| Compound | Symmetry | Theory | Remark | E_mix (ref. Ga2AlAsSb2 and In2AlAsSb2, both Cm) [meV/atom] |
|---|---|---|---|---|
| Al1 As1 Ga1 In1 Sb2 | P1, #1 | WC | doubtful: it includes the strain energy of another functional's geometry | -4.804 |